DFT results

Cr23C6 in Fm-3m; r²SCAN+rVV10; formation energy 0.08 eV atom⁻¹; vs experiment: formation enthalpy = -87.2 kcal/mol (298 K)
Y4IrIn in F-43m; r²SCAN+rVV10; formation energy -0.67 eV atom⁻¹
Sc5AsSe5 in C2/m; HSE06 hybrid DFT (remark: doubtful: it includes the strain energy of another functional's geometry); formation energy -1.87 eV atom⁻¹
Au3InSb2 in Cmcm; r2SCAN meta-GGA; formation energy -0.11 eV atom⁻¹